Simulation summary

tetragonal Au2LaPt (I4/mmm) / HSE06 / elastic constant C44 25.92 GPa
tetragonal InTi3 (I4/mmm) / r2SCAN / volume 18.0 Å³ per atom
rhombohedral Au3Mo (R-3m) / PBEsol / density of states within about 0.2 eV of the Fermi level 0.676 states/eV per atom / mean Fermi velocity 5.168 10⁵ m/s / shear modulus (Hill average) 29.72 GPa / Young's modulus (Hill average) 84.94 GPa / elastic constant C11 248.7 GPa / elastic constant C12 210.8 GPa
trigonal As3Ga5InP3 (P3m1) / PBEsol / formation energy -0.29 eV per atom
cubic Ag3KSe4Zr (P-43m) / evGW@r2SCAN / calculated smallest direct gap 3.107 eV
ferroelectric orthorhombic hafnium oxide, +2% biaxial strain in the (100) plane / r2SCAN / energy relative to the unstrained cell 12.90 meV/atom / mean in-plane stress, positive in tension 9.203 GPa
triclinic AsBeGe2MgP3 (P1) / PBEsol / bulk modulus 74 GPa
tetragonal CdSb2Sn (I-42d), +2.4% biaxial strain in the (100) plane / PBEsol / calculated band gap 0.00 eV
rhombohedral Ga3O8ScZn2 (R-3m), on the lattice of Zn2AlGa3O8 / M06-SX / calculated smallest direct gap 5.303 eV
trigonal CaMg2Sb2 (P-3m1) / PBEsol / bulk modulus 43 GPa
tetragonal CuGaGe (P4/nmm) / r2SCAN+SOC / volume 16.3 Å³ per atom
tetragonal CuRh4Ti5 (P4/mmm) / r2SCAN+rVV10 / volume 14.5 Å³ per atom
MgAuAl (Cmcm) / PBEsol / formation energy -0.44 eV per atom
orthorhombic Co5Ti (Amm2) / PBEsol / density of states within about 0.4 eV of the Fermi level 1.226 states/eV per atom / spin polarisation near the Fermi level -30.68 % / highest zone-centre vibration of the computed cell 301.6 cm⁻¹ / largest spin moment on one atom 1.240 μB
hexagonal Al6CoSi2 (P-62m) / SevenNet-0 (machine-learned potential) / lowest optical phonon at the zone centre (negative if imaginary) 113.9 cm⁻¹
trigonal Ba5O15Ta4 (P-3m1), +1.6% uniaxial strain along [1-100], other dimensions held / HSE06 (remark: without LO-TO splitting) / highest zone-center phonon 869 cm⁻¹
trigonal Hf2SSe5Zr (P3m1), at 1.5 GPa / rVV10 / volume 24.4 Å³ per atom
ZrMo5Ge2 (P-4m2) / HSE06 / lowest optical phonon at the zone centre (negative if imaginary) 136.5 cm⁻¹
orthorhombic Ge4PbSn (Imm2) / PBEsol / density of states within about 0.2 eV of the Fermi level 0.175 states/eV per atom / shear modulus (Hill average) 25.20 GPa / Young's modulus (Hill average) 64.92 GPa / Poisson's ratio (Hill average) 0.288 / longitudinal speed of sound in a polycrystal 3.687 km/s / transverse speed of sound in a polycrystal 2.011 km/s
Ba2IrO3 (Immm) / r2SCAN / lowest optical phonon at the zone centre (negative if imaginary) 82.89 cm⁻¹
Ti4AuSiN2 (P-6m2) / HSE06 / elastic constant C33 360.5 GPa / elastic constant C44 108.9 GPa / Poisson's ratio (Hill average) 0.289 / longitudinal speed of sound in a polycrystal 6.743 km/s / transverse speed of sound in a polycrystal 3.675 km/s / elastic Debye temperature 523.9 K
Na2CuGaF6 (C2/m) / PBEsol+D3(BJ) (remark: without LO-TO splitting) / highest zone-center phonon 571 cm⁻¹
orthorhombic AlCuLaZn2 (Imm2) / PBEsol / lowest optical phonon at the zone centre (negative if imaginary) 88.44 cm⁻¹
Ca2Cu2SiGe (P-6m2) / r2SCAN / volume 20.5 Å³ per atom